DFT results

| formula | symmetry | method | result |
|---|---|---|---|
| C18H16Cl4N2O2 | P-1 | r2SCAN+rVV10 | magnitude of the N quadrupole coupling constant 4.04 MHz; highest pure quadrupole resonance frequency of nitrogen 3.60 MHz |
| MgPt2Ta | No. 25 | DFT (r2SCAN) | heat of formation -0.8 eV/atom |
| PdPt2Sn6 | P-3m1 | DFT (r2SCAN) | closest Pt–Sn contact distance 2.78 Å; closest Pd–Sn contact distance 2.79 Å |
| CsRb2CrCl6 | P21/c | r2SCAN+U+rVV10 | Cl 3p PDOS per atom integrated over occupied states 5.6; band center ε_3p − E_VBM of occupied Cl states -1.25 eV |
| O6P2V | No. 15 | r2SCAN+U | electron DOS mass mde 0.54 m0; effective conduction band density of states (300 K) 9.9e+18 cm^-3; separation between the lowest conduction band and the next one of the same spin 0.44 eV; hole DOS mass mdh 32 m0; effective density of states in the valence band at 300 K 4.6e+21 cm^-3; energy offset ΔE to the next same-spin valence band 0.00 eV |
| SrIn6Sn5 | Immm | DFT (r2SCAN) | Vzz(Sr) 0.67 ×10²¹ V/m²; Sr quadrupolar asymmetry parameter ηQ 0.50; magnitude of the Sr quadrupole coupling constant 4.92 MHz; highest pure quadrupole resonance frequency of strontium 0.804 MHz |
| Al8FeMg3O36Si10 | No. 5 | r2SCAN+U | heat of formation -3.2 eV/atom |
| K2TiI4Cl2 | C2/m | r2SCAN+rVV10 | energy above hull (E_hull) 4 meV atom⁻¹; E_coh 3.22 eV/atom; ρ 3.82 g cm⁻³; ΔEf with SOC -1.518 eV/atom |